| Crystal | Symmetry | System | Functional | Result |
|---|---|---|---|---|
| tetragonal GeO$_4$Si | I$\bar{4}$ | - | PBEsol+D3(BJ) | mixing energy relative to SiO$_2$ and GeO$_2$ in the I$\bar{4}$2d structure 11.28 meV atom⁻¹ |
| monoclinic CdNaO$_2$Rb(001) surface | C2/c | 9.6 Å film | DFT-LDA | electron affinity χ 2.6 eV |